Calculated properties

We ran hybrid DFT (HSE06) on LiTl₂IrF₆ in P3̄m1 and found that its calculated direct band gap is 3.94 eV. When BiAcTe in I4/mmm is calculated with DFT-PBE, the calculated band-gap energy is 0.00 eV. When KFe2O3 in P21/m is calculated with r²SCAN+U, the density is 4.64 g/cc. When LiAl2SbO6 in R3 is calculated with DFT (r2SCAN), the incompressibility is 175 GPa.